Calculated properties

optB88-vdW//rev-vdW-DF2 gives MoOCl4* → MoCl4* + O* on Si-terminated tetragonal MoSi2(112) with 12.1 O/nm² preadsorbed (cell cross-section 1.24 nm^2) (remark: the same calculation in rev-vdW-DF2 missed its lab check on clean surfaces' barriers; the layer has a lower arrangement that the search missed; the barrier may be too high, as the path starts above the reactants' lowest state; the surface itself rearranges; may include a further rebuilding of the surface) an apparent activation energy relative to the gas-phase reactant of 0.58 eV.
r2SCAN+rVV10//rev-vdW-DF2 gives a CH3CH(CH3)O overlayer on the Al-terminated (110) face of γ-TiAl (cell cross-section 1.37 nm^2) (remark: not checked against measurements; the surface itself rearranges; may be far too high, as forms that rebuild the surface were set aside; the slab's lower magnetic state isn't used) an E_f/adsorbate (mean) at 7.3 per nm², gas references CH4, H2O and H2 of 1.90 eV.
PBE0-D3(BJ)//ωB97X-D3(BJ) predicts that gaseous MnCl(CO) (name: carbonylchloromanganese) (remark: not checked against measurements) has a VIE of 7.76 eV, an IP_ad of 7.28 eV and a vertical electron affinity of 0.98 eV.
DFT-r2SCAN gives Mo in an interstitial position (Mo_i) in monoclinic hafnium oxide (spin magnetic moments of 1 and 2 μB in charge states +3 and +2, respectively, metastable in charge state +2) (remark: a lower electronic state was found; the host also self-traps holes; such energies were too low in their lab check) a vertical optical emission energy, defect to valence band, charge +2 before capture of 1.07 eV and a vertical photoionisation energy for hole release from charge state +3 of 3.71 eV.
r2SCAN+rVV10 on rescaled rev-vdW-DF2 geometries gives As substituting for one W atom at a depth of 4.6 Å in W(100) (remark: the same calculation in rev-vdW-DF2 missed its lab check on pure metals) an energy change on replacing one tungsten atom with arsenic drawn from gaseous AsH3 less 3/2 H2, the removed atom going to solid tungsten of 1.62 eV.
HSE06 on r2SCAN geometries predicts that a Zn atom (bonded to 4 O; 3.90 Å from the defect) at interstitial H (charge -1; as H on metal; nearest metals Zn at 1.6 Å, Zn at 1.7 Å, In at 2.7 Å, In at 3.4 Å and Ga at 3.6 Å) in a-InGaZnO (In:Ga:Zn = 5:1:6) (remark: such values missed their lab check; a learned potential made the glass; usually not the lowest form at this charge; includes a lasting rearrangement of the glass) has a ⁶⁷Zn quadrupole coupling constant (C_Q) of -19.1 MHz.
r2SCAN ΔSCF predicts that an In atom (neighbours O at 2.07, 2.10, 2.13, 2.15 and 2.17 Å; nearest metal Ga at 3.02 Å; 2.26 Å from the defect) at an O vacancy (charge +2; the missing O was bonded to 1 In, 1 Ga and 1 Zn; nearest metals Zn at 2.0 Å, In at 2.3 Å, Ga at 2.9 Å, Zn at 3.2 Å and Ga at 3.3 Å) in low-density amorphous InGaZnO4 (4.75 g/cm³) (remark: not checked against measurements; a learned potential made the glass; without the cell's charged background, about 0.2 eV higher per unit of positive charge) has a XPS chemical shift ΔE_b of the In 3d level relative to its mean in the defect-free film of 0.49 eV.
DFT-r2SCAN gives an O atom (bonded to 1 Ga and 2 Zn at 1.85 to 2.03 Å) in a-InGaZnO (In:Ga:Zn = 1:1:2) (defect-free, melt-quenched sample 2) (remark: such values missed their lab check; a learned potential made the glass) a C_Q(¹⁷O) of -3.38 MHz and a quadrupole asymmetry parameter η of 0.34.
r2SCAN+rVV10 predicts that pseudomorphic Pt/Al(100) (θ = 1 ML) has a work function (WF) of 5.07 eV, a d_min(first layer–Al_sub) of 2.50 angstrom, an absolute Hirshfeld spin moment per atom of the top layer of 0.00 Bohr magnetons and a top-layer ε_d relative to E_F of -2.97 eV.
DFT-PBEsol predicts that a 2-atom Pt cluster on bare Si(100), with buckled dimers (p(2×2)) (lowest form found, including any reaction with the surface) (remark: the same calculation in r2SCAN+rVV10 missed its lab check; it reacts with the surface, and a lower structure may well be missing; the program warned about an electronic state) has a mean adsorption energy per atom relative to free atoms (positive = exothermic) of 6.17 eV.
r2SCAN + harmonic transition-state theory gives an O vacancy near the interface of amorphous HfO2 on amorphous InGa3Zn2O8 (2.0 Å into the amorphous HfO2 from interface 1, total charge +1, reaction: H in the O vacancy → the vacancy + H on a nearby anion) (remark: one path at one site in one model; may include a change elsewhere in the stack; only H's modes are counted; no tunnelling; not checked against measurements) a forward-rate isotope ratio, H over D, at T = 125 °C of 1.8 and a forward-rate isotope ratio, H over D, at T = 400 °C of 1.6.
ωB97M-V//ωB97X-D3(BJ) predicts that the gas-phase dissociation InH(OMe)⁻ → In(OMe)⁻ + H (remark: not checked against measurements) has a dissociation energy (T = 0 K) of 2.62 eV.
r2SCAN+rVV10 gives Br/NiAl(110) with 1.1 Br atoms nm⁻² adsorbed on the originally clean surface (0.92 nm^2 surface supercell) a q_Ni from Bader analysis before modification, averaged over surface Ni that will bond to 1 added Br of -1.81 e, a mean net atomic charge (Bader) after modification, surface Ni with 1 added Br neighbors of -1.46 e, a d_bb(Ni–Al), mean over intact back bonds, before modification, surface Ni bonded to 1 added Br of 2.448 angstrom and a mean interatomic distance along intact Ni–Al back bonds in the modified surface, for surface Ni binding 1 added Br of 2.486 angstrom.
LAK on r2SCAN geometries gives an O atom (bonded to 2 In and 1 Ga; 3.92 Å from the defect) at interstitial H (charge +1; as a hydroxyl; nearest metals Zn at 2.3 Å, In at 2.5 Å, Zn at 2.6 Å, In at 2.6 Å and In at 2.8 Å) in a-InGaZnO (In:Ga:Zn = 2:2:1) (remark: such values missed their lab check; a learned potential made the glass) a C_Q(¹⁷O) of 5.46 MHz.
ωB97M-V//ωB97X-D3(BJ) predicts that loss of F⁻ from gaseous WF3Cl⁻ to give WF2Cl (remark: not checked against measurements) has a dissociation energy (T = 0 K) of 4.23 eV.
transition-state theory on ωB97M-V//r2SCAN+rVV10 predicts that the reaction O-H* + Ru(EtCp)2 → O-Ru(EtCp)* + EtCpH (Ru(EtCp)2 = bis(ethylcyclopentadienyl)ruthenium) at a full inhibitor layer of pivalic acid (bound by tBuCOOH + OH* → C5H9O2* + H2O; 0.7 per nm²) on methylated amorphous SiO2 with 2.8 Si-CH3/nm² and 1.4 OH/nm² (model of SiOCH) (1.45 nm² slab cell, gas phase at 10 Pa) (remark: not checked against measurements; one patch of a glass that a learned potential made; the slab may have a lower form; with estimated vibrations) has a log10(net TOF / s⁻¹) at 150 °C, without competing reactions of -24.6, a log10(net TOF / s⁻¹) at 250 °C, without competing reactions of -20.1 and a log10(net TOF / s⁻¹) at 350 °C, without competing reactions of -17.0.